Formula	Case	Theory	Remark	Result
4-layer WSe$_2$ slab with stacking order AbA BcB CaC AbA	stacking listed bottom to top, anions in uppercase	optB86b-vdW	not checked against measurements	valence band edge E$_v$ relative to the vacuum above the top surface -5.132 eV; energy of the conduction band bottom with the top-side vacuum level set to zero -4.022 eV
single-layer MoSe$_2$ capped with one WSSe layer (S-W-Se, Se outermost) in AbA-CbC stacking order	atomic planes listed from the bottom, A/B/C for anions, layers strained to share one in-plane unit cell	optB86b-vdW	not checked against measurements	valence band edge E$_v$ relative to the vacuum above the top surface -4.740 eV; energy of the conduction band bottom with the top-side vacuum level set to zero -3.611 eV
stack of MoS2, MoS2 and WS2 (bottom to top) in AbA BaB CbC stacking	atomic planes listed from the bottom, A/B/C for anions, layers strained to share one in-plane unit cell	HSE06 on r²SCAN+rVV10 geometries	not checked against measurements	vacuum-aligned VBM at Γ (upper-side vacuum) -5.722 eV; VBM weight on layer 1 from the bottom 13 %; VBM weight on layer 2 from the bottom 52 %; VBM weight on layer 3 from the bottom 35 %; E$_{CBM}$ at K w.r.t. the vacuum above the top surface -4.153 eV; proportion of the conduction-band-edge state localised in layer 1 from the bottom 0.00 %
a parallel bilayer of PtS2 in AbC BcA stacking	sites lettered from the bottom, anions in capitals	optB86b-vdW	not checked against measurements	valence band edge E$_v$ relative to the vacuum above the top surface -6.099 eV; energy of the conduction band bottom with the top-side vacuum level set to zero -4.905 eV
monolayer SnSe in the SnS structure	armchair strain: +4%, zigzag axis: fixed, ions relaxed, initial structure: polar	r²SCAN+rVV10	not checked against measurements	valence band maximum relative to the vacuum above (at 0.80 of the way from Γ to X) -4.831 eV; E$_{CBM}$(0.80 Γ→Y) − E$_{vac}$ (top side) -3.311 eV
MoS$_2$ (3 layers, stacked AbA CaC AcA)	stacking listed bottom to top, anions in uppercase	r²SCAN+rVV10	not checked against measurements	vacuum-aligned VBM at Γ (upper-side vacuum) -5.582 eV; VBM weight on layer 1 from the bottom 27 %; VBM weight on layer 2 from the bottom 56 %; VBM weight on layer 3 from the bottom 17 %; E$_{CBM}$ at K w.r.t. the vacuum above the top surface -4.386 eV; proportion of the conduction-band-edge state localised in layer 1 from the bottom 0.00 %
single BN sheet placed on a single polar sheet of CuBiP$_2$Se$_6$	BN on the polar layer's Cu-free face, √7×√7 on 1×1 cells twisted by 19°, polar layer strained to fit with its dipole pointing away from the interface	rev-vdW-DF2	not checked against measurements	valence band edge E$_v$ relative to the vacuum above the top surface -5.849 eV; energy of the conduction band bottom with the top-side vacuum level set to zero -4.701 eV
antiparallel bilayer of GaS in AbbA CbbC stacking	stacking listed bottom to top, anions in uppercase	DFT (LDA)	not checked against measurements	valence band edge E$_v$ relative to the vacuum above the top surface -6.053 eV; energy of the conduction band bottom with the top-side vacuum level set to zero -4.081 eV
antiparallel bilayer of CdI2-type ZnCl2 on H-MoTe2 in AbA CbA stacking	atomic planes listed from the bottom, A/B/C for anions, layers strained to share one in-plane unit cell	optB86b-vdW	not checked against measurements	valence band edge E$_v$ relative to the vacuum above the top surface -4.912 eV; energy of the conduction band bottom with the top-side vacuum level set to zero -3.779 eV
vdW heterojunction of 1L HfSe$_2$ on 1L ZrSe$_2$ with antiparallel AbC-BaC stacking order	atomic planes listed from the bottom, A/B/C for anions, layers strained to share one in-plane unit cell	HSE06 on r²SCAN+rVV10 geometries	not checked against measurements	vacuum-aligned VBM at Γ (upper-side vacuum) -6.128 eV; VBM weight on layer 1 from the bottom 50 %; VBM weight on layer 2 from the bottom 50 %; vacuum-aligned CBM at M (top-side vacuum reference) -5.056 eV; proportion of the conduction-band-edge state localised in layer 1 from the bottom 98 %; proportion of the conduction-band-edge state localised in layer 2 from the bottom 2 %
AbA-BcB-CbC-BcB-stacked 4-layer WS$_2$	stacking listed bottom to top, anions in uppercase	r²SCAN+rVV10	not checked against measurements	vacuum-aligned VBM at Γ (upper-side vacuum) -5.362 eV; VBM weight on layer 1 from the bottom 9 %; VBM weight on layer 2 from the bottom 40 %; VBM weight on layer 3 from the bottom 40 %; VBM weight on layer 4 from the bottom 11 %; E$_{CBM}$(0.53 Γ→K) − E$_{vac}$ (top side) -4.073 eV
monolayer NbOCl$_2$ in the NbOI$_2$ structure	at +2% strain along the halogen-bridged axis with the other axis held, relaxed from a polar start	r²SCAN+rVV10	not checked against measurements	valence band maximum relative to the vacuum above (at X) -6.232 eV; E$_{CBM}$ at Y w.r.t. the vacuum above the top surface -5.208 eV
AbA BaC structure of the antiparallel (AP) bilayer with ZrS$_2$ above H-MoTe$_2$	atomic planes listed from the bottom, A/B/C for anions, layers strained to share one in-plane unit cell	DFT (LDA)	not checked against measurements; rough, as the gap is nearly or fully closed	valence band edge E$_v$ relative to the vacuum above the top surface -5.690 eV; energy of the conduction band bottom with the top-side vacuum level set to zero -5.698 eV
1L-MoSe$_2$ on 1L-WSe$_2$ (antiparallel, AbA CbC)	atomic planes listed from the bottom, A/B/C for anions, layers strained to share one in-plane unit cell	DFT (LDA)	not checked against measurements	valence band edge E$_v$ relative to the vacuum above the top surface -5.380 eV; energy of the conduction band bottom with the top-side vacuum level set to zero -4.077 eV
4L-MoSe$_2$ in the AbA/BaB/AbA/BaB stacking configuration	stacking listed bottom to top, anions in uppercase	DFT (LDA)	not checked against measurements	valence band edge E$_v$ relative to the vacuum above the top surface -5.208 eV; energy of the conduction band bottom with the top-side vacuum level set to zero -4.371 eV
parallel-aligned InSe homobilayer with AbbA-BccB stacking order	ε$_{biaxial}$ = +4%, registry given bottom first, anions in caps	rev-vdW-DF2 with spin-orbit coupling	not checked against measurements	valence-band maximum (VBM) energy referenced to the upper vacuum level, at a fraction 0.20 of the path from Γ to K -5.674 eV; VBM weight on layer 1 from the bottom 52 %; VBM weight on layer 2 from the bottom 48 %; E$_{CBM}$(Γ) − E$_{vac}$ (top side) -5.303 eV; proportion of the conduction-band-edge state localised in layer 1 from the bottom 46 %; proportion of the conduction-band-edge state localised in layer 2 from the bottom 54 %